First-principles data

## wurtzite CdSe, ε_biax = -3% in the (0001) plane
r²SCAN+rVV10 results
mean electron effective mass: 0.10 m_e
expt.: unstrained CdSe (P63mc): electron mass 0.13 m_e (at Γ)